Q: What does r2SCAN meta-GGA give for cubic ScMg₄Rh₆P₆ (space group Im3̄m)?
A: The atomic volume is 15.2 Å³ per atom.